According to BEEF-vdW on rescaled rev-vdW-DF2 geometries, Si-terminated hexagonal MoSi₂(10-11) with one Mo atom 1.2 Å below the surface replaced by Ni (remark: the same calculation in rev-vdW-DF2 missed its lab check on pure metals) has an E_f(Ni_Mo) referenced to solid Mo and FM bulk Ni of 0.87 eV and a solute segregation energy (zero at the corresponding site 4.6 Å deep, negative where this site is more stable) of -0.80 eV.
According to r2SCAN+rVV10 on rescaled rev-vdW-DF2 geometries, the Si/Ti-terminated (131) surface of C54-type TiSi₂ containing one Ir-on-Ti point defect 0.6 Å deep (axes chosen so that a < b < c) (remark: the same calculation in rev-vdW-DF2 missed its lab check on pure metals) has a substitutional energy of Ir at the Ti site (μ_Ir and μ_Ti from the pure solids) of -0.27 eV and a solute segregation energy (zero at the corresponding site 4.6 Å deep, negative where this site is more stable) of -0.74 eV.
According to rev-vdW-DF2, Sc substituting for one Ru atom 3.9 Å beneath the stepped Ru(10-15) surface (remark: this method missed its lab check on pure metals) has a substitutional energy of Sc at the Ru site (μ_Sc and μ_Ru from the pure solids) of -0.55 eV.
At the r2SCAN+rVV10 on rescaled rev-vdW-DF2 geometries level, substitutional Pt at the Si site 2.6 Å below the Si/Ti-terminated Ti₅Si₃(0001) surface (remark: the same calculation in rev-vdW-DF2 missed its lab check on pure metals; the slab may have a lower magnetic state) shows a substitutional energy of Pt at the Si site (μ_Pt and μ_Si from the pure solids) of 0.12 eV and a solute segregation energy (zero at the corresponding site 5.1 Å deep, negative where this site is more stable) of -0.32 eV.
At the rev-vdW-DF2 level, N-terminated ε-TaN(10-11) with one Ta atom 3.3 Å below the surface replaced by Ru (remark: this method missed its lab check on pure metals) shows a substitutional energy of Ru at the Ta site (μ_Ru and μ_Ta from the pure solids) of 3.00 eV.
According to r2SCAN+rVV10 on rescaled rev-vdW-DF2 geometries, Ga in place of one Ti atom 0.8 Å below the Si/Ti-terminated TiSi(210) surface (axes b < c < a) (remark: the same calculation in rev-vdW-DF2 missed its lab check on pure metals) has a formation energy of substitutional Ga at the Ti site relative to GaH₃(g) − 3/2 H₂(g) and Ti(s) of 0.89 eV and a solute segregation energy (zero at the corresponding site 5.1 Å deep, negative where this site is more stable) of -1.37 eV.
At the RPBE on rescaled rev-vdW-DF2 geometries level, the Sc-terminated ScSi(010) surface with one Sc atom at 4.8 Å depth replaced by N (axis convention c < a < b, N does not stay on the substitutional site) (remark: the same calculation in rev-vdW-DF2 missed its lab check on pure metals; run without spin, though it may be magnetic; metastable, as the impurity lies lower away from the site) shows a formation energy of substitutional N at the Sc site relative to NH₃(g) − 3/2 H₂(g) and Sc(s) of 3.88 eV.
At the BEEF-vdW on rescaled rev-vdW-DF2 geometries level, Cu(111) with one Cu atom 2.1 Å below the surface replaced by Pd (remark: the same calculation in rev-vdW-DF2 missed its lab check on pure metals) shows a substitutional energy of Pd at the Cu site (μ_Pd and μ_Cu from the pure solids) of -0.37 eV and a solute segregation energy (zero at the corresponding site 4.1 Å deep, negative where this site is more stable) of 0.06 eV.
At the BEEF-vdW on rescaled rev-vdW-DF2 geometries level, Al-terminated NiAl(100) with one Al atom in the surface plane replaced by Ga (remark: the same calculation in rev-vdW-DF2 missed its lab check on pure metals; the clean slab may be magnetic) shows a formation energy of substitutional Ga at the Al site relative to GaH₃(g) − 3/2 H₂(g) and Al(s) of -1.28 eV.
According to rev-vdW-DF2, Zr_Si in WSi₂(112) (tetragonal phase, Si termination, depth 2.5 Å) (remark: this method missed its lab check on pure metals; metastable, as a structure with a displaced host atom lies lower) has a substitutional energy of Zr at the Si site (μ_Zr and μ_Si from the pure solids) of 1.13 eV and a solute segregation energy (zero at the corresponding site 4.4 Å deep, negative where this site is more stable) of -0.18 eV.
At the rev-vdW-DF2 level, substitutional Hf at the Ni site 0.1 Å below the Ni/Si-terminated NiSi(010) surface (lattice parameters b < a < c, Hf moves off the lattice site on relaxation) (remark: this method missed its lab check on pure metals; metastable, as a structure with a displaced host atom lies lower) shows an energy to replace one nickel atom with hafnium, using solid hafnium and ferromagnetic solid nickel as reservoirs of 0.21 eV and a solute segregation energy (zero at the corresponding site 5.0 Å deep, negative where this site is more stable) of -1.95 eV.